Simulation summary

Calculations on In2 La3 Zn1 (space group P3̄m1) with SCAN+rVV10 yield a density of states within about 0.4 eV of the Fermi level of 0.811 states/eV per atom.
With PBEsol, we obtain for the neutral point defect V_C in C1 In2 Ni6 (space group Fm3̄m) (36-atom simulation cell, with respect to the elemental phases) a defect formation energy of 0.5 eV.
With HSE06, we obtain for P substituting for Te in MgHgSeTe (space group Pmm2) (1 in 8) a calculated widest gap near the Fermi level of 1.126 eV and a calculated gap between filled and empty levels of 0.000 eV.
Calculations on Au2 Cr1 (space group I4/mmm) with r2SCAN yield a density of states within about 0.4 eV of the Fermi level of 0.488 states/eV per atom and a largest spin moment on one atom of 3.790 μB.
With PBEsol, we obtain for the (101̄0) surface plane of Be1 S1 Te2 Zn2 (space group P6₃mc) (thickness t = 3.5 Å) a surface energy of 0.3 J/m2.
Calculations on the (010) surface plane of Cl1 Cs1 O2 Rb1 (space group Cm) (thickness t = 7.3 Å) with r2SCAN (remark: doubtful: the cells may differ in a second way, such as a distortion that only some of them made, so their differences needn't come from the stated change) yield a surface energy of 0.2 J/m2.
Calculations on Se substituting for B in Mg3BN3 (space group P63/mmc) (1 in 8) with PBEsol yield a calculated widest gap near the Fermi level of 0.737 eV and a calculated gap between filled and empty levels of 0.266 eV.
Calculations on ordered Hf₀.₂₅Zr₀.₇₅S₂ (space group P2/m) with MACE-MPA-0+D3(BJ) (machine-learned potential) yield a volume of 22 Å³/atom.
With PBEsol, we obtain for the neutral point defect Ge_Cu in Cu1 Ge1 Sr1 (space group P6₃/mmc) (24-atom simulation cell, with respect to the elemental phases) a defect formation energy of -1.2 eV.
With PBEsol, we obtain for the point defect Nb_Al in Heusler TiCo₂Al (substitution level 1/8) a substitution energy of 2.1 eV.
With PBEsol, we obtain for the (001) surface plane of Ba1 In1 (space group Cmcm) (thickness t = 11.0 Å) a density of states within about 0.2 eV of the Fermi level of 0.935 states/eV per atom.
Calculations on the point defect Ag_Cu in Al1 Cu4 Hf1 (space group F4̄3m) (substitution level 1/16) with HSE06 yield a substitution energy of 0.7 eV.
Calculations on the (100) surface plane of Br1 F2 K1 Pb1 (space group Cmcm) (thickness t = 11.9 Å) with PET-MAD-S 1.6 (machine-learned potential) yield a surface energy of 0.3 J/m2.
With r2SCAN, we obtain for the neutral point defect Ti_Pt (site 3 of 3) in Co1 Pt3 Si4 Ti4 (space group Pm) (24-atom supercell) a density of states within about 0.4 eV of the Fermi level of 0.588 states/eV per atom.
Calculations on the point defect Ir_Co in B2 Co1 Fe1 Ni2 (space group Cm) (substitution level 1/6) with HISS yield a density of states within about 0.4 eV of the Fermi level of 0.183 states/eV per atom, a spin polarisation near the Fermi level of 12.27 % and a largest spin moment on one atom of 3.107 μB.
With PBEsol+DMFT, we obtain for Co1 Mn1 Rh1 Zn1 (space group F4̄3m) a calculated band gap of 0.0 eV.
With PBEsol, we obtain for the point defect Br_Te (6-fold site) in Ag1 O3 Te1 (space group P2₁/m) (substitution level 1/8) a net spin moment of the cell of 1 μB and a largest spin moment on one atom of 0.305 μB.
With MS-PBEl, we obtain for Co2 Ge1 Si1 V1 (space group Cmcm) (remark: doubtful: it includes the strain energy of another functional's geometry) an energy of mixing from Co2VSi2 and Co2VGe2 in the I4/mmm structure of 7.596 meV/atom.
Calculations on the neutral point defect Ir_Ta (14-fold site) in Ir1 Ta8 (space group I4/mmm) (27-atom supercell) with r2SCAN yield a mean outward shift of the defect site's first shell of neighbours of -0.001 Å and a largest shift of a host atom of 0.176 Å.
With HSE06, we obtain for Pb7GaSn (space group P312) (remark: doubtful: it includes the strain energy of another functional's geometry) an energy of formation of 0.0 eV/atom.
With HSE06, we obtain for the neutral point defect V_Au (site 3 of 5) in Au5 Ta1 (space group Amm2) (Ta-rich case, periodic cell with 36 atoms) (remark: doubtful: it includes the strain energy of another functional's geometry) a defect formation energy of 0.6 eV.
Calculations on the neutral point defect Cuᵢ in Ga1 O2 P1 S2 (space group P1) (36-atom simulation cell, with respect to the elemental phases) with HSE06 yield a defect formation energy of 2.1 eV.
With SG4, we obtain for the (010) surface plane of Bi2 F1 In1 O4 (space group C2/m) (thickness t = 8.5 Å) (remark: doubtful: it includes the strain energy of another functional's geometry) a surface energy of 0.9 J/m2.
With r2SCAN, we obtain for the neutral point defect Bᵢ in B1 Ge2 Ir3 Sc3 (space group P31m) (27-atom simulation cell, with respect to the elemental phases) a defect formation energy of 0.7 eV.